a-SiO<sub>2</sub> with an OH site density of 4.1 sites/nm², reaction [CHO2]* + HfCl4 → Cl* + [CHO2]HfCl3 at a full inhibitor layer of HCOOH (bound by HCOOH + OH* → CHO2* + H2O; 4.1 per nm²), 1.45 nm² slab cell, gas phase at 10 Pa
functional: transition-state theory on r2SCAN+rVV10
remark: not checked against measurements; one patch of a glass that a learned potential made; the slab has a lower form; with estimated vibrations
Arrhenius activation energy for desorption of the gaseous product at 250 °C: 0.96 eV
log10 of the attempt frequency for desorption of the volatile product in s⁻¹ at 250 °C: 18.9
log10(k<sub>des</sub>/s⁻¹) of the gaseous product at 250 °C: 9.7

a single Cu adatom on Cu(100) under 3% of biaxial compression
functional: RPBE
remark: not checked against measurements
E<sub>d</sub> (hopping, easiest direction): 0.444 eV